In₃Te₂S (P3̄m1) by SevenNet-l3i5 (machine-learned potential) (remark: without LO-TO splitting) => highest zone-center phonon 119 cm-1